Computed values

When Zn2Al (Cmcm) is calculated with DFT (r2SCAN), the atomic volume is 15.7 Å³/atom.
We ran DFT (PBEsol) on hcp hafnium (P6_3/mmc, No. 194) and found that its mean density of states in a window of roughly ±0.2 eV centred on EF is 0.811 states/eV per atom, its average band velocity magnitude at EF is 3.914 10⁵ m/s, its Drude ħω_p (rms average over x, y and z) is 4.240 eV, its intraband plasma energy for polarisation parallel to the basal plane is 4.170 eV, its c-axis unscreened plasma energy is 4.377 eV and its orientationally averaged ρλ figure of merit is 13.64 10⁻¹⁶ Ω m².
We ran hybrid DFT (HSE06) on ZrV4W (F-43m) (remark: without LO-TO splitting) and found that its ω_max(Γ) is 316 cm⁻¹.
When AlZn2LiO4 (I-42m, No. 121) is calculated with MACE-MPA-0 (machine-learned potential), the atomic volume is 11.5 Å³/atom.